DFT results

Task: estimate the r2SCAN result for Rh₄GaGe₃ [R3, no. 146].
Answer: modulus of rigidity 59 GPa and Young's modulus E 156 GPa

Q: What does spin-polarised G0W0 from r2SCAN give for FeSbO₄ [Cmmm, no. 65] (start: r²SCAN)?
A: The energy separation from the CBM up to the lowest empty d state in one-shot GW on r2SCAN is 0.00 eV.

Q: What does HSE06 give for stetindite (CeSiO₄)?
A: The calculated direct gap Eg^dir is 3.23 eV.

Q: What does Boltzmann equation in the hybrid HSE06 give for FeIrO₄ [Cmmm, no. 65] (temperature: 300)?
A: The mean relative phonon linewidth at 300 K (BTE, HSE06) is 1.20 % and the ratio of coherences' conductivity κC to total lattice thermal conductivity at 300 K (Boltzmann equation, HSE06) is 1.00 %.

Task: estimate the r2SCAN+rVV10 result for GaSiTe₃ [P-31m, no. 162].
Answer: modulus of rigidity 16 GPa and Young's modulus E 41 GPa

Q: What does r2SCAN+D4 give for W₇MoSe₁₆ [P-6m2, no. 187]?
A: The r2SCAN-BTE κl ∥ a at 300 K is 47.90 W m⁻¹ K⁻¹, the lattice thermal conductivity along the b axis at 300 K (BTE, r2SCAN) is 47.90 W m⁻¹ K⁻¹, the κL along c at 300 K (r2SCAN-BTE) is 2.00 W m⁻¹ K⁻¹, the four-phonon contribution to the total scattering rate of heat-carrying phonons at 300 K (BTE, r2SCAN) is 2.0 %, the phonon MFP at 50% of cumulative κL at 300 K from the Boltzmann transport equation with r2SCAN is 186.5 nm and the r2SCAN-BTE orientationally averaged lattice thermal conductivity at 300 K in the isotopically pure limit is 34.27 W m⁻¹ K⁻¹.

Q: What does AMSET without the carriers' screening of phonons (r2SCAN's bands fitted to HSE06's, with spin-orbit coupling) give for Cu₂ZnSiTe₄ [I-42m, no. 121]?
A: The Seebeck coefficient calculated with AMSET at 900 K and an electron concentration of 10¹⁹ cm⁻³ is -328 μV/K and the 1/τ_POP (electrons, pure crystal, 900 K) is 39.6 per ps.

Task: estimate the r2SCAN with the gap of HSE06, with independent particles result for MgOsF₆ [R-3, no. 148].
Answer: extinction coefficient κ of the film at a wavelength of 248 nm 0.01 and real part of the film's complex refractive index at 248 nm 1.68

Q: What does r2SCAN give for Zr₅Zn₄ [I4/mmm, no. 139]?
A: The plasma frequency anisotropy ωp,mid/ωp,max along the principal axes is 1, the total solar absorptance of a smooth, flat surface is 44 %, the visible light transmission (VLT) at 200 nm film thickness is 0.00 %, the negative of the ratio of the real to the imaginary part of the permittivity at 555 nm is 0.03, the reflectivity at 555 nm is 58 % and the reflectivity difference ΔR between polarisations at λ = 555 nm is 4 points.

Task: estimate the r2SCAN+U result for spinel CoMn₂O₄.
Answer: phonon mean free path at 50% cumulative lattice thermal conductivity at 300 K (BTE, r2SCAN+U) 109.2 nm and four-phonon scattering fraction for heat-carrying modes at 300 K from the Boltzmann transport equation with r2SCAN+U 5.1 %

Q: What does r2SCAN give for Ag₂CdGeS₄ [Pmn2₁, no. 31]?
A: The maximum thickness-extensional electromechanical coupling k_t² is 2.2 %, the maximum longitudinal piezoelectric coefficient d33 is 9.0 pC/N, the maximum longitudinal piezoelectric stress coefficient is 0.44 C/m2, the max. clamped-film piezoelectric constant e31,f is 0.47 C/m2, the largest g33 over all crystal orientations is 99.7 mV m/N and the maximum piezoelectric energy-harvesting FOM (e31,f)²/(ε_0ε_r) is 2.6 GPa.

Task: estimate the HSE06 result for Sr₃Hf₂O₇ [Cmcm, no. 63].
Answer: calculated electronic band gap 5.6 eV